Simulation summary

Formula & Space group & Case & Theory & Remark & Result \\
\hline
bare (100) surface of TiN & - & ordered monolayer of the thiol C11H22S (R-SH → RS* + ½ H2, R = undec-10-enyl), coverage 4.48 molecules nm⁻², 2 per surface cell & rev-vdW-DF2 & this kind of calculation missed its lab check & monolayer height, measured from the uncoated surface's highest atom to the molecules' highest atom with H omitted 13.4 Å \\
chd adsorbed on Ir(111) precovered with 1.9 (EtCp) per nm² & - & 1.61 nm² cell, chd: 1,3-cyclohexadiene & rev-vdW-DF2 & this method missed its lab check on clean surfaces & adsorption energy (negative values indicate binding) -2.12 eV \\
adsorbed Pd monomer at a type-B step (triangular microfacet) on Ag(111) & - & - & transition-state theory on r2SCAN+rVV10 & this method missed its lab check on barriers & k_hop,down per path (T = 25 °C) 1.2 s⁻¹; k_hop,down per path (T = 100 °C) 320 s⁻¹; k_hop,down per path (T = 250 °C) 180000 s⁻¹; k_hop,down per path (T = 400 °C) 6.2e+06 s⁻¹ \\
Ta₂O₅ glass & - & one triplet O2 molecule, at one cell's bottleneck, in a ring of 6 Ta and 6 O atoms, centred 1.22 Å from the nearest atom of the undisturbed glass, closest contact O to O 2.34 Å & transition-state theory on r2SCAN+rVV10 & not checked against measurements; a learned potential made the glass; bonds of the glass change; the search can miss sites where the gas takes an electron or reacts; uncertain by an order of magnitude or more; a real film may be far more permeable & cell-specific log10 permeability (mol/(m s Pa), dilute gas, T = 25 °C) -58.0; cell-specific log10 permeability (mol/(m s Pa), dilute gas, T = 200 °C) -42.3; cell-specific log10 permeability (mol/(m s Pa), dilute gas, T = 400 °C) -34.4 \\
amorphous In-Zn-O with In:Zn = 5:1 & - & O atom (neighbours Zn at 1.90 Å (which has 4 O), In at 2.05 Å (5 O), In at 2.21 Å (4 O), In at 2.38 Å (6 O); 2.36 Å from the defect) at an O vacancy (charge 0; the missing O was bonded to 3 In; nearest metals In at 1.8 Å, In at 1.9 Å, In at 2.4 Å, Zn at 3.0 Å and In at 3.8 Å), 1 eV broadening, energies calibrated against the measured ZnO peak & r2SCAN with a full core hole & not checked against measurements; a learned potential made the glass & peak absorption cross section at the oxygen K edge (1st peak out of 2) 1.02 Mb; oxygen K-edge photoabsorption cross section at peak 2 of 2 0.76 Mb \\
amorphous InGaZnO₄ with a surface OH density of 6.9 nm⁻² & - & reaction O-H* + SiCl4 → O-SiCl3* + HCl (first ligand exchange), 1.16 nm² surface cell & transition-state theory on rev-vdW-DF2//r2SCAN+rVV10 & r2SCAN+rVV10 missed its lab check on barriers; a higher saddle may lie on the way; one patch of a glass that a learned potential made & log10 surface reaction rate constant (s⁻¹, from the adsorbed state, 300 °C) 8.7; log10 surface reaction rate constant (s⁻¹, from the adsorbed state, 400 °C) 9.5 \\
m-HfO₂(1̄11) (hydroxylated, terminal OH 2.3/nm², bridging OH 2.3/nm²) & - & ordered monolayer of the silanetriol C10H7F17O3Si (O-H* + R-Si(OH)3 → O-Si(OH)2R* + H2O, R = 1H,1H,2H,2H-perfluorodecyl), coverage 2.29 molecules nm⁻², 1 per surface cell & optB88-vdW on rev-vdW-DF2 geometries & this kind of calculation missed its lab check; such changes were mostly too negative; the silanes aren't cross-linked; protons moved, so the layer isn't quite the equation's product; includes a rearrangement of the surface & surface-dipole contribution to the work function change on coating (vacuum-level step, no band bending) -0.27 eV \\
hydroxylated α-Al₂O₃(0001) with 15.3 bridging OH per nm² & - & one impact of a neutral 50 eV Ar atom, normal incidence, impact parameter 1.44 Å to H (0.8 Å above the top) and 0.95 Å to O (at the top), slab at 0 K, depths below the host's highest atom, negative above it & r2SCAN molecular dynamics & the total energy wasn't well conserved; one trajectory, not a mean & potential energy gained by the system at time 25.1 fs 16.50 eV; potential energy gained by the system at time 32 fs 18.78 eV; potential energy gained by the system at time 114.1 fs 26.79 eV; potential energy gained by the system at time 177.3 fs 21.45 eV; potential energy gained by the system at time 211.5 fs 19.17 eV; potential energy gained by the system at time 260.9 fs 16.70 eV \\
zinc-blende ZnS & F-43m & Ge on Zn's site, net spin 0 μB at charge +2 and 1 μB at charge +1 & hybrid DFT (HSE06) & from an extrapolated curve; such barriers missed their lab check, and real ones can be far lower & classical e⁻ capture barrier (CCD curve crossing, q_initial = +2) 0.29 eV \\
LaAlO₃ glass & - & reaction Al-O + HF → Al-F + H-O of one molecule with one Al-O bond, at a 1.79 Å scissile bond chosen as representative, where the attacked aluminum has 4 O ligands and the leaving oxygen binds 2 Al and 1 La at 93° and 126° to the bond & r2SCAN on r2SCAN+rVV10 geometries & the same calculation in r2SCAN+rVV10 missed its lab check on reaction energies; a learned potential made the glass; other bonds change too; the search is unsure in glasses with a metal; the molecule falls apart with no barrier; the attacked bond doesn't fully break; includes a lasting rearrangement of the glass & ΔEr with respect to the isolated gas molecule and the empty glass host (exothermic if < 0) -0.61 eV \\
hydroxylated anatase TiO2(001), with 4.7 terminal OH per nm² & - & Mo atom (bonded to 6 F, and to O of the surface) of intact adsorbed MoF6, coverage 0.78 per nm² & r2SCAN+rVV10 & the real surface's full reconstruction is left out; at best metastable, as a reacted form is lower & shortest Mo-F bond distance 1.83 Å; max. Mo-F bond distance 2.06 Å; r(Mo_ads–O_surf) 1.87 Å; z − z(top heavy atom of the adsorbate-free surface) 1.0 Å \\
CH₂C(O)CHC* → CH₂CCHC* + O* on the Al-terminated Ni₂Al₃(101̄1) surface & - & - & harmonic transition-state theory on r2SCAN+rVV10//rev-vdW-DF2 & the same calculation in rev-vdW-DF2 missed its lab check on barriers & log10 of the forward rate constant in s⁻¹ at 200 °C -1.2; log10 of the forward rate constant in s⁻¹ at 300 °C 1.4; log10 of the forward rate constant in s⁻¹ at 400 °C 3.3; log10(k_rev/s⁻¹) at 300 °C, per site at unit coverages -4.6 \\
the reaction Rh(C2H4)2(Cp)* → Rh(C2H4)2* + (Cp)* on Rh(111) precovered with 7.6 CO per nm² & - & 1.57 nm² cell & rev-vdW-DF2 & this method missed its lab check on clean surfaces' barriers; any barrier to entering the layer is left out; DFT didn't follow the whole path & transition-state energy referenced to the vapour-phase reactant -1.50 eV \\
HfN & Fm-3m & - & PBEsol on rescaled r2SCAN geometries & not checked against measurements & bulk ballistic G/A along [12̄1] (T = 300 K) 1.17 ×10¹⁵ S/m² \\
aluminum nitride & - & hydrogen-zirconium pair (Hᵢ–Zr(Al)), charge +1, spin 1/2, about Cs symmetry, nucleus: Zr with 5 N at 2.04 to 2.90 Å and 1 H at 2.09 Å, part of the defect, 2.09 Å from the atom with the most spin & DD-PBE0 on HSE06 geometries & this charge is never the stable one; the isotropic part is numerically unsure by about 3 MHz; the isotropic part lacks core polarization & ⁹¹Zr Fermi contact term A_iso 16.1 MHz \\
Si-Si bond cleavage in SiH(SiH₃)(OH)-SiH₃ (a cluster model of silicon) by NH₂O⁻ in aqueous solution & - & 3 extra explicit H2O, [etchant] = 1 M, associative pathway & PBE0-D3(BJ)/SMD//B3LYP-D4 & this method missed its lab check & reactant-complex free energy at 25 °C, referenced to the free reactants -19.0 kJ mol⁻¹; free energy of TS1 (Si–O formation with H transfer) relative to the isolated reactants at 25 °C 14.9 kJ mol⁻¹; Gibbs energy change from the separated reactants to the first intermediate (adduct) at 25 °C -5.8 kJ mol⁻¹; Gibbs free energy of TS2 (Si–Si bond cleavage) relative to the separated reactants at 25 °C 23.0 kJ mol⁻¹; second-intermediate free energy referenced to the free reactants (bond broken, entering group bonded to the centre, 25 °C) 3.6 kJ mol⁻¹; free energy of the H-transfer transition state TS3 relative to the isolated reactants at 25 °C 2.2 kJ mol⁻¹ \\
β-Si₃N₄(0001) with 6.0 NH₂/nm² and 6.0 NH/nm² & - & band of the N-H stretch of weakly hydrogen-bonded NH bonded to two Si (the lower in wavenumber of 2 such; one mode per cell) at the reacting site before the step N-HfCl3* + NH3 → N-HfCl2(NH2)* + HCl (earlier: HfCl4 binds at N-H and loses Cl as HCl), 1.5 nm² supercell & DFT-PBEsol & not checked against measurements; rough, from few k-points & IIR per cell (in-plane, x + y) 350 km/mol \\
Si(100)-(2×1), with one H on each dimer atom & - & etch step F(g) → F (on its neighbour Si), with the surface's Si-Si parted (the first reaction of F• near the Si-Si back bond of (*Si)2(*SiH)SiF), 1.18 nm² cell & r2SCAN+rVV10 & not checked against measurements; its electronic state is in doubt & reaction energy referenced to the separated reactants -3.41 eV \\
amorphous Ga-Zn-O with Ga:Zn = 1:1 & - & Ga atom (bonded to 4 O; 3.68 Å from the defect) at interstitial H (charge -1; as a hydroxyl; nearest metals Ga at 2.5 Å, Zn at 2.6 Å, Zn at 2.7 Å, Ga at 2.7 Å and Ga at 3.6 Å) & LAK on r2SCAN geometries & such values missed their lab check; a learned potential made the glass; metals trap two of the electrons; includes a lasting rearrangement of the glass; the sign means little, as η is near 1 & ⁷¹Ga quadrupolar coupling constant C_Q 9.8 MHz \\
monoclinic ZrO2 & P21/c & Al on Zr's site next to a vacancy of O, charge +2, spin 1/2, on the O site with 3 Zr at a mean 2.09 Å, about C1 symmetry, nucleus: Zr with 6 O at 2.02 to 2.22 Å, 2.15 Å from the atom with the most spin & r2SCAN on HSE06 geometries & the isotropic part lacks core polarization; in a test radical the isotropic part was over 25% off the all-electron value & axial hyperfine parameter b of ⁹¹Zr (defined by A∥ = a + 2b) 0.52 MHz \\
ordered inverse spinel zinc orthostannate & P4₁22, tetragonal & silver interstitial defect & r2SCAN with HSE06 band edges & a lower state may be missing & zero-phonon transition energy for electron capture by the q = +2 defect 2.13 eV; reorganization energy for electron capture by the q = +2 defect 0.81 eV; spectral width of the emission at T = 300 K (e⁻ capture, initial q = +2) 0.57 eV \\
polar orthorhombic HfO₂ (space group 29) with cation-site Er at 6.25% and compensating O vacancies on 1.56% of the O sublattice & - & (111) epitaxial film, biaxial strain of 0%, alloy modelled by one Hf₃₀Er₂O₆₃ SQS, spatially uniform switching by oxygen transit through the metal planes, via Pbcm & DFT (LDA) & the same calculation in r2SCAN+rVV10 missed its lab check; real films switch at far lower fields & intrinsic coercive field from the maximum slope of the switching path, forward 20.3 MV/cm; ideal coercive field from the steepest point of the switching energy profile, backward 19.1 MV/cm \\
third transition state in the aqueous cleavage of the Si-H bond of SiH(GeH3)2-H (a cluster model of SiGe) by OH⁻ with N(CH3)4⁺ & - & 3 further explicit waters, etchant at 1 mol/L, its parts already together, associative path; at this point: H transfer & B3LYP-D4/C-PCM & - & interatomic distance r(Si-H) for the bond to the departing group 3.452 Å; abs(ν_imag) 677 1/cm \\
TiAlN₂ & I4₁/amd, tetragonal & argon hopping between interstitial positions, at rest Ar takes a site of N and pushes that atom out, at the highest saddle for diffusion within the (001) plane, Ar next to 2 Al and 4 N and 2 Ti, host Al/N displaced off the lattice sites & DFT (r2SCAN) & - & minimum Ar-Al distance 2.02 Å; minimum Ar-N distance 2.15 Å; minimum Ar-Ti distance 2.23 Å; distance from Ar to the nearest ideal Al lattice site (vacant) 1.20 Å; d(Ar–nearest vacant N site) 1.4 Å; jump length λ of the argon atom 1.30 Å \\